[PBEsol] rhombohedral GaBP2 in R3m, under +3.6% shear between [0001] and [1-100]: transverse sound velocity vt of the polycrystalline aggregate = 4.532 km s⁻¹, θD from the mean sound velocity = 597.1 K